First-principles data

- RhScSi (P-62m, No. 189): PBEsol formation energy from the elements -1.1 eV/atom
- O4SbSc (P2/c, No. 13): vdW-DF (remark: doubtful: it includes the strain energy of another functional's geometry) formation energy from the elements -2.3 eV/atom
- BaH6OsSr (F-43m, No. 216): PBEsol formation energy from the elements -0.6 eV/atom
- GeSi3TaW (Cm, No. 8): PBEsol formation energy from the elements -0.4 eV/atom
- Cl5Cs3Li2 (Imm2, No. 44): LAK (remark: doubtful: it includes the strain energy of another functional's geometry) formation energy from the elements -2.3 eV/atom
- L12 Ir3Ti (Pm-3m, No. 221): LDA formation energy from the elements -0.7 eV/atom
- BaPdSnSi2 (I4mm): PET-OMAD-S (machine-learned potential) formation energy from the elements -0.6 eV/atom
- CsKPdI4 (Pmmm): TM formation energy from the elements -1.1 eV/atom
- BaHIS (P6_3mc, No. 186): PET-OMAD-S (machine-learned potential) formation energy from the elements -1.4 eV/atom
- AlO7ScSi2 (C2, No. 5): PBEsol formation energy from the elements -3.1 eV/atom
- PbS2Sn (Pmc2_1, No. 26): RPA@r2SCAN (remark: doubtful: it includes the strain energy of another functional's geometry) formation energy from the elements -0.6 eV/atom
- Ba4SSe3 (Cmmm, No. 65): SCAN (remark: doubtful: it includes the strain energy of another functional's geometry) formation energy from the elements -2.4 eV/atom